rev-vdW-DF2 with spin-orbit coupling predicts that a vdW bilayer of GaS with zero twist angle and AbbA BccB stacking (4 GPa out-of-plane compression, bottom-to-top site notation, anions capitalized) (remark: not checked against measurements) has a mean electrostatic potential at the upper layer's atoms minus the lower's of -36.7 mV.
HSE06 on r2SCAN+rVV10 geometries gives a bilayer of MoSiGeN4 (N-Si-N-Mo-N-Ge-N from the bottom) on MoSiGeN4 (N-Ge-N-Mo-N-Si-N from the bottom) in AbBcBbA BcCaCcB stacking (stacking written from the bottom layer up, anion sites capitalized) (remark: not checked against measurements) a mean electrostatic potential at the upper layer's atoms minus the lower's of 155.0 mV.